Calculated properties

[transition-state theory on optB88-vdW//r²SCAN+rVV10] Cl/NH-terminated β-Si3N4(0001) (6.0 Cl nm⁻², 6.0 NH nm⁻²), reaction Cl* + Hf(NMe2)4 → NMe2* + HfCl(NMe2)3 (Hf(NMe2)4 = tetrakis(dimethylamido)hafnium), A = 1.50 nm², P = 10 Pa (remark: not checked against measurements): log10(k_des/s⁻¹) of the gaseous product at 250 °C = 11.8